First-principles data

MgAu8 [C2/m, No. 12] was studied in r²SCAN, where its magnetization M equals 0.0 μ_B/atom.
Hf2PON [P3m1, No. 156] was studied in HSE, where its calculated bandgap equals 1.0 eV.